Task: estimate the WC result for boron monoarsenide (space group P6<sub>3</sub>/mmc).
Answer: density of states within about 0.2 eV of the Fermi level 0.314 states/eV per atom, mean Fermi velocity 11.26 10⁵ m/s and energy relative to the zinc blende structure 958.4 meV/atom

Task: estimate the MACE-MPA-0 (machine-learned potential) result for ordered Mg<sub>0.8</sub>Zn<sub>0.2</sub>O (space group I4/m).
Answer: shear modulus (Hill average) 101.9 GPa, Young's modulus (Hill average) 250.3 GPa, elastic constant C11 270.9 GPa, elastic constant C12 87.31 GPa, elastic constant C13 102.2 GPa and elastic constant C33 258.1 GPa